compound	symmetry	theory	result	experimental value
ScRuGa3	Pm-3m	r2SCAN meta-GGA	density 7.36 g/cm3; signed distance to the hull of all other phases (positive above) -30 meV/atom; cohesive energy 4.38 eV/atom; DOS(EF) 0.30 per eV per atom	-
HoRuSi	#62	r2SCAN meta-GGA	density 9.27 g/cm3; signed distance to the hull of all other phases (positive above) -20 meV/atom; DOS(EF) 0.75 per eV per atom	-
AlGe2NaO6	#146	r2SCAN meta-GGA	density 5.08 g/cm3; signed distance to the hull of all other phases (positive above) 99 meV/atom; cohesive energy 5.10 eV/atom	-
Be3Te4Zn	#156	r2SCAN+rVV10	density 5.25 g/cm3; signed distance to the hull of all other phases (positive above) 28 meV/atom; cohesive energy 3.37 eV/atom	-
CsCl-type HfRu	-	DFT (PBE)	density 13.55 g/cm3; signed distance to the hull of all other phases (positive above) -363 meV/atom; cohesive energy 7.35 eV/atom; DOS(EF) 0.20 per eV per atom	-
AuLi2Pd	#225	r2SCAN meta-GGA	density 9.67 g/cm3; signed distance to the hull of all other phases (positive above) 13 meV/atom; cohesive energy 3.15 eV/atom; DOS(EF) 0.22 per eV per atom	-
BLa2Pd8	#38	r2SCAN meta-GGA	density 9.69 g/cm3; signed distance to the hull of all other phases (positive above) 23 meV/atom; cohesive energy 4.92 eV/atom; DOS(EF) 0.37 per eV per atom	-
ILaO	#129	r2SCAN+rVV10	density 5.94 g/cm3; signed distance to the hull of all other phases (positive above) -183 meV/atom; cohesive energy 5.95 eV/atom	-
HfInS2	#166	r2SCAN meta-GGA	density 6.17 g/cm3; signed distance to the hull of all other phases (positive above) 79 meV/atom; cohesive energy 4.94 eV/atom; DOS(EF) 0.46 per eV per atom	-
cubic AlCs3F6	#225	r2SCAN meta-GGA	density 4.51 g/cm3; signed distance to the hull of all other phases (positive above) 9 meV/atom; cohesive energy 4.50 eV/atom	-
Fe3Al	Fm-3m	r2SCAN meta-GGA	density 6.67 g/cm3; cohesive energy 4.54 eV/atom; DOS(EF) 1.13 per eV per atom	density = 6.72 g/cm³ (DO3, listed for Cr-containing Fe3Al (about 5% Cr, minor Mo, Nb, Zr, B))
Ga2Al3	P-3m1	r2SCAN meta-GGA	density 4.41 g/cm3; signed distance to the hull of all other phases (positive above) 74 meV/atom; cohesive energy 3.22 eV/atom; DOS(EF) 0.38 per eV per atom	-